Computed values

| Formula | Space group | System | experiment | Theory | Remark | Result |
|---|---|---|---|---|---|---|
| GdCo2Ge2 (gadolinium cobalt germanide) | I4/mmm, tetragonal | - | - | PBEsol+U+SOC | - | density of states within about 0.4 eV of the Fermi level 0.705 states/eV per atom; largest spin moment on one atom 6.894 μB; largest orbital moment on one atom, in size 0.005 μB |
| In6P3AsSb2 | P3m1 | -1% uniaxial strain along [0001] | - | OFR2 | - | energy relative to the unstrained cell 0.614 meV/atom; uniaxial stress, positive in tension -0.917 GPa |
| BiLa<sub>4</sub>Mg<sub>4</sub>O<sub>2</sub>P<sub>3</sub> | Amm2 | - | - | optB86b-vdW | doubtful: it includes the strain energy of another functional's geometry | formation energy -1.5 eV per atom |
| Al<sub>2</sub>As<sub>4</sub>NSb<sub>5</sub> | Pm | - | - | MACE-MPA-0 (machine-learned potential) | doubtful: it relaxed to a cell whose proportions differ from the given one's by over 8% | lowest optical phonon at the zone centre (negative if imaginary) -299.8 cm⁻¹ |
| nickel gallate | Imma | - | - | PBEsol | - | formation energy -1.6 eV per atom |
| AlFeRu<sub>2</sub> | Fm-3m | +1.6% biaxial strain in the (110) plane, other dimensions held | - | PBEsol | not the ground state | orbital moment of the most magnetic element 0.079 μB; energy relative to the unstrained cell 10.86 meV/atom; mean in-plane stress, positive in tension 8.330 GPa |
| Heusler Co<sub>2</sub>MnSi | Fm-3m | -1.6% biaxial strain in the (001) plane | unstrained Co2MnSi (L21, Fm-3m): ordered moment = 3.6 μB (for Mn) | PBEsol | - | density of states within about 0.2 eV of the Fermi level 0.313 states/eV per atom; mean Fermi velocity 4.988 10⁵ m/s; spin polarisation near the Fermi level 88.74 %; largest spin moment on one atom 2.919 μB; energy relative to the unstrained cell 5.435 meV/atom; mean in-plane stress, positive in tension -5.205 GPa |
| Sb<sub>2</sub>Zn | P-3m1 | - | - | r2SCAN+D4 | - | density of states within about 0.2 eV of the Fermi level 0.408 states/eV per atom; mean Fermi velocity 8.984 10⁵ m/s |
| CrSb<sub>2</sub>Ti<sub>6</sub> | Amm2 | +2% uniaxial strain along [001], other dimensions held | - | r²SCAN | - | density of states within about 0.2 eV of the Fermi level 1.005 states/eV per atom |
| carbon diselenide | Cmce | at 1 GPa | - | rVV10 | - | enthalpy relative to the R-3c structure -15.82 meV/atom |
| Co<sub>2</sub>Ga<sub>3</sub>Mn | P4/mmm | - | - | HSE06 | doubtful | volume 13 Å³ per atom |
| CoMnS<sub>4</sub>V | Cm | spins parallel | - | PBEsol | - | largest spin moment on one atom 1.175 μB; density of states within about 0.4 eV of the Fermi level 0.576 states/eV per atom; spin polarisation near the Fermi level -10.04 % |